trigonal PbGeS3 (No. 162) / r2SCAN+rVV10 / calculated energy band gap 0.00 eV [measured: PbGeS3 (monoclinic, P21/c): band gap = 2.57 eV]
rhombohedral NaRhS2 (No. 160) / BEEF-vdW / cell volume per atom 18.4 Å3/atom
cubic Mn6RuPd (No. 200), cell parameters taken from V6RuPd / PBEsol+DMFT / maximum long-time d-shell magnetic moment in the paramagnetic phase 3.209 μ_B / maximum instantaneous local moment of a d shell 3.455 μ_B
monoclinic Ba2Li2HfS5 (No. 12) / DFT-r2SCAN / bulk modulus K 46 GPa